With r2SCAN, we obtain for InAu₂Sb₃ in Imm2 a DOS within ~0.2 eV of EF of 0.418 states/eV per atom. With PBEsol, we obtain for TaSbS₅ in I4mm (remark: doubtful: it relaxed to a cell whose proportions differ from the given one's by over 8%) a DOS within ~0.2 eV of EF of 0.434 states/eV per atom. Calculations on ordered Hg₀.₇₅Zn₀.₂₅ in Pm3̄m with PBE+SOC yield a DOS within ~0.2 eV of EF of 0.330 states/eV per atom and a mean Fermi speed of 11.81 10⁵ m/s. Calculations on cubic SrMoO₃ with LDA yield a DOS within ~0.2 eV of EF of 0.368 states/eV per atom. Calculations on TiMoS₄ in P6̄m2 (+3% biaxial (0001) strain at constant perpendicular cell length) with LDA (remark: doubtful) yield a DOS within ~0.2 eV of EF of 0.284 states/eV per atom. Calculations on VNbO₄ in Cmmm with PBE yield a DOS within ~0.2 eV of EF of 0.550 states/eV per atom, a degree of spin polarisation around EF of 82.42 % and a maximum spin magnetic moment on a single atom of 1.490 μ_B. Calculations on IrRh₂Al in P4/mmm with PBE (remark: doubtful) yield a DOS within ~0.2 eV of EF of 0.947 states/eV per atom. Calculations on CuAl in P3m1 with PBE yield a DOS within ~0.2 eV of EF of 0.293 states/eV per atom. Calculations on ReCl₆ in R3̄ (-3% axial strain along [0001] at fixed cross-section) with rev-vdW-DF2 yield a DOS within ~0.2 eV of EF of 0.608 states/eV per atom, a degree of spin polarisation around EF of 65.20 %, a maximum spin magnetic moment on a single atom of 0.770 μ_B, a total energy per atom referenced to zero strain of 3.745 meV atom⁻¹ and a uniaxial stress σ (positive in tension) of -1.475 GPa. With LDA, we obtain for GdRu₂Ge₂ in I4/mmm a DOS within ~0.2 eV of EF of 0.598 states/eV per atom, a degree of spin polarisation around EF of -10.53 % and a maximum spin magnetic moment on a single atom of 6.912 μ_B. Calculations on Li₂H₂PCl in Amm2 with LDA yield a DOS within ~0.2 eV of EF of 0.092 states/eV per atom. With r2SCAN, we obtain for TaReB in Fmmm a DOS within ~0.2 eV of EF of 0.578 states/eV per atom. With r2SCAN, we obtain for LaLi in Pm3̄m a DOS within ~0.2 eV of EF of 1.506 states/eV per atom and a mean Fermi speed of 3.532 10⁵ m/s. Calculations on ordered VS₀.₅Se₁.₅ in P3m1 with PBE+D3(BJ) yield a DOS within ~0.2 eV of EF of 0.403 states/eV per atom, a degree of spin polarisation around EF of -27.99 % and a maximum spin magnetic moment on a single atom of 0.810 μ_B. With PBEsol, we obtain for PtNi2 in I4/mmm a DOS within ~0.2 eV of EF of 1.638 states/eV per atom, a mean Fermi speed of 2.783 10⁵ m/s, a degree of spin polarisation around EF of -70.02 % and a maximum spin magnetic moment on a single atom of 0.732 μ_B. With PBE+D3(BJ), we obtain for FeS in P4/nmm (under biaxial strain of -0.8% in the (001) plane) a DOS within ~0.2 eV of EF of 0.553 states/eV per atom, a mean Fermi speed of 3.062 10⁵ m/s, a total energy per atom referenced to zero strain of 1.760 meV atom⁻¹ and a direction-averaged in-plane stress σip (positive for tension) of -1.837 GPa. Calculations on BaSnSbCl in Amm2 (with the lattice vectors of PbSnSbCl) with TPSS yield a DOS within ~0.2 eV of EF of 0.273 states/eV per atom and a mean Fermi speed of 7.226 10⁵ m/s. As measured, unstrained Fe0.5Ni0.5 (alloy, Fm-3m) has an ordered moment of 2.6 μB (for Fe, neutron diffraction and magnetometry). Calculations on NiFe in R3̄m (under biaxial strain of +0.5% in the (0001) plane) with r2SCAN yield a DOS within ~0.2 eV of EF of 0.851 states/eV per atom, a mean Fermi speed of 3.785 10⁵ m/s, a degree of spin polarisation around EF of -69.07 % and a maximum spin magnetic moment on a single atom of 2.834 μ_B. Calculations on AuSn8Sb in C222 with BLYP (remark: doubtful: it relaxed to a cell whose proportions differ from the given one's by over 8%) yield a DOS within ~0.2 eV of EF of 0.577 states/eV per atom. With rSCAN, we obtain for AlB2-type TiB₂ in P6/mmm a DOS within ~0.2 eV of EF of 0.126 states/eV per atom. With SCAN, we obtain for HfMoCN in P3m1 (under biaxial strain of -1.2% in the (0001) plane) a DOS within ~0.2 eV of EF of 0.738 states/eV per atom and a mean Fermi speed of 3.082 10⁵ m/s. With PBEsol, we obtain for AuPd3Sn4 in C2/m (on the lattice of AuCu3Sn4) a DOS within ~0.2 eV of EF of 0.368 states/eV per atom. Calculations on AgIn2 in R-3m with AM05 yield a DOS within ~0.2 eV of EF of 0.377 states/eV per atom, a mean Fermi speed of 11.48 10⁵ m/s, an unscreened plasma energy averaged over polarisation directions of 9.804 eV, an intraband plasma energy for polarisation parallel to the basal plane of 9.912 eV, a bare c-axis plasma frequency ωp,c of 9.583 eV and a mean ρ0 × λ over crystal directions of 7.426 10⁻¹⁶ Ω m². Calculations on ordered Hf₀.₅Ti₀.₅Ge in Amm2 (shear strain of +3% between the [001] and [100] directions) with rev-vdW-DF2 yield a DOS within ~0.2 eV of EF of 0.463 states/eV per atom, a mean Fermi speed of 4.128 10⁵ m/s, a total energy per atom referenced to zero strain of 0.682 meV atom⁻¹ and a stress in shear of 0.370 GPa.